{"compound": "MoO3Y", "space_group": "Pnma", "method": "Meep, on r²SCAN+U with the gap of HSE06", "WGP ER (λ = 365 nm) [dB]": 3.3, "wire-grid transmittance T at λ = 365 nm [%]": 90}
{"compound": "CoFeGaV", "space_group": "F-43m", "method": "Meep, on r²SCAN", "WGP ER (λ = 365 nm) [dB]": 33.5, "wire-grid transmittance T at λ = 365 nm [%]": 68}
{"compound": "BaBi2Cs", "space_group": "C2/m", "system": "gap: HSE06, wavelength: 365, period: 100, width: 30, height: 150", "method": "Meep, on r²SCAN", "WGP ER (λ = 365 nm) [dB]": 25.0, "wire-grid transmittance T at λ = 365 nm [%]": 66}
{"compound": "Al2O15Ti7", "space_group": "C2/m", "method": "Meep, on r²SCAN", "WGP ER (λ = 365 nm) [dB]": 2.0, "wire-grid transmittance T at λ = 365 nm [%]": 92}
{"compound": "Ag2GeTe2Se", "space_group": "Imm2", "method": "Meep, on r²SCAN+rVV10", "WGP ER (λ = 365 nm) [dB]": 17.7, "wire-grid transmittance T at λ = 365 nm [%]": 71}
{"compound": "Fe2Rh5Si", "space_group": "P4/mmm", "method": "Meep, on r²SCAN", "WGP ER (λ = 365 nm) [dB]": 32.2, "wire-grid transmittance T at λ = 365 nm [%]": 69}
{"compound": "O'3-NaNiO2", "method": "Meep, on r²SCAN+U with the gap of HSE06", "WGP ER (λ = 365 nm) [dB]": 2.7, "wire-grid transmittance T at λ = 365 nm [%]": 91}
{"compound": "CaRh6Sn4", "space_group": "P-6m2", "method": "Meep, on r²SCAN+rVV10", "WGP ER (λ = 365 nm) [dB]": 23.2, "wire-grid transmittance T at λ = 365 nm [%]": 65}